When SnGeSi [P-3m1] (under biaxial strain of +3% in the (0001) plane) is calculated with PET-OMAD-S (machine-learned potential), the average volume per atom is 26.4 Å3/atom. When ordered Cd0.6Zn0.4Se0.4Te0.6 [R3m] is calculated with Stillinger-Weber (force field), the lowest ω_opt(Γ) (< 0 if imaginary) is 34.59 cm⁻¹. We ran HSE06 on CrB-type niobium monoboride (+1.5% [001]/[010] shear strain) and found that its theoretical bandgap energy is 0.00 eV. In the lab, unstrained NbB (B_f, Cmcm) shows a band gap of 0 eV (a metal, no gap). When 1T-titanium disulfide (under uniaxial strain of +2% in the [11-20] direction) is calculated with LDA, the average DOS within approximately ±0.2 eV of the Fermi level is 0.228 states/eV per atom, the mean carrier speed at the Fermi energy is 3.629 10⁵ m/s, the energy difference ΔE with respect to the unstrained lattice is 2.978 meV atom⁻¹ and the σ_uniaxial (tensile > 0) is 2.800 GPa. We ran LDA on ScPt2Pb [Fm-3m] and found that its lowest ω_opt(Γ) (< 0 if imaginary) is 52.33 cm⁻¹. When ordered In0.25Ga0.5Al0.25P [I-4] is calculated with HSE06, the theoretical lowest direct bandgap is 2.368 eV. We ran HSE06 on CrNi2 [Cmcm] and found that its enthalpy of formation is 0.55 eV per atom. We ran PBEsol on AlBAs2 [R3m] (at 5 GPa) and found that its theoretical lowest direct bandgap is 0.622 eV. When NaYIn2I6 [R3] is calculated with SevenNet-0 (machine-learned potential), the lowest ω_opt(Γ) (< 0 if imaginary) is 26.29 cm⁻¹. We ran r2SCAN+D3(BJ) on BiIn2SbTe6 [Pm] (under biaxial strain of +3% in the (001) plane) (remark: without LO-TO splitting) and found that its highest optical phonon frequency at Γ is 152 cm⁻¹. When ordered Mg0.25Zn0.25Cd0.25Hg0.25Se [I-4] is calculated with Hartree-Fock, the lowest ω_opt(Γ) (< 0 if imaginary) is 47.64 cm⁻¹. We ran WC on NbRhPtPd [I-4m2] and found that its average DOS within approximately ±0.2 eV of the Fermi level is 0.672 states/eV per atom and its mean carrier speed at the Fermi energy is 3.562 10⁵ m/s.